MACE-MPA-0 (machine-learned potential) predicts that ordered CeSi0.5Ge0.5 (space group Pmn21, no. 31) (remark: without LO-TO splitting) has a highest optical phonon frequency at Γ of 219 cm-1.

PBE gives Sc2SeTe2 (space group P-6m2) (remark: without LO-TO splitting) a highest optical phonon frequency at Γ of 298 cm-1.

SevenNet-l3i5 (machine-learned potential) gives Ni2Cu3 (space group C2/m, no. 12) (remark: without LO-TO splitting) a highest optical phonon frequency at Γ of 260 cm-1.

PBEsol predicts that ZnAl3C3 (space group R3m, no. 160) (remark: without LO-TO splitting) has a highest optical phonon frequency at Γ of 705 cm-1.

MACE-MPA-0 (machine-learned potential) gives InAlO3 (space group R3m) (remark: without LO-TO splitting) a highest optical phonon frequency at Γ of 620 cm-1.

MACE-MPA-0 (machine-learned potential) gives TiMoN2O2 (space group C2/m, no. 12) (remark: without LO-TO splitting) a highest optical phonon frequency at Γ of 922 cm-1.

PBEsol predicts that PbSi3C4 (space group P3m1, no. 156) (remark: without LO-TO splitting) has a highest optical phonon frequency at Γ of 902 cm-1.

PBEsol gives Mg2SnS3 (space group Immm) (remark: without LO-TO splitting) a highest optical phonon frequency at Γ of 277 cm-1.